Computed values

| Compound | Symmetry | Case | Functional | Result |
|---|---|---|---|---|
| La$_2$Cr$_2$CSi$_2$ | I4/mmm | $\mathrm{Sb_{Si}}$, x_Sb = 25% | rMS-RPBEl | mean density of states in a window of roughly ±0.4 eV centred on E$_F$ 0.804 states/eV per atom |
| germanium-III(100) slab | - | film thickness: 14.8 Å, termination: H | LAK | ionization potential (IP) 5.06 eV |
| NbAgIn2 | P4/mmm | neutral Ag vacancy, 32-atom cell, from the pure elements | MACE-MPA-0 (machine-learned potential) | E$_{form}$ 0.60 eV |
| Pd$_5$Al$_3$ intermetallic | Pbam | $\mathrm{Cd_{Pd}}$ (next to 6 Al and 7 Pd), x_Cd = 10% | r2SCAN-L | mean density of states in a window of roughly ±0.4 eV centred on E$_F$ 0.353 states/eV per atom |